Computed values

compound & system & functional & longest Al–N bond in the adsorbed species [Å] & adsorbate C–N bond length [Å] \\
\hline
Al(N(CH3)2)3 adsorbed on Al/Ni-terminated NiAl(110) precovered with 8.5 CO per nm² & 1.64 nm² cell & rev-vdW-DF2 & 1.80 & 1.45 \\